Computed values

With G0W0@ωB97X-D3(BJ)//ωB97X-D3(BJ), we obtain for gaseous CrOCl (name: chlorooxochromium) (remark: not checked against measurements) a vertical ionization energy from occupied level 13 (counted from the HOMO, degenerate levels as one) of 24.5 eV, a vertical ionization energy from occupied level 14 (counted from the HOMO, degenerate levels as one) of 28.2 eV and a vertical ionization energy from occupied level 15 (counted from the HOMO, degenerate levels as one) of 29.0 eV.

Calculations on gaseous Ti(iPr)(OMe)3 (name: isopropyltrimethoxotitanium) with G0W0@ωB97X-D3(BJ)//ωB97X-D3(BJ) (remark: not checked against measurements) yield a vertical ionization energy from occupied level 13 (counted from the HOMO, degenerate levels as one) of 15.4 eV, a vertical ionization energy from occupied level 14 (counted from the HOMO, degenerate levels as one) of 15.5 eV, a vertical ionization energy from occupied level 15 (counted from the HOMO, degenerate levels as one) of 18.4 eV, a vertical ionization energy from occupied level 16 (counted from the HOMO, degenerate levels as one) of 21.8 eV, a vertical ionization energy from occupied level 17 (counted from the HOMO, degenerate levels as one) of 21.9 eV and a vertical ionization energy from occupied level 18 (counted from the HOMO, degenerate levels as one) of 24.0 eV.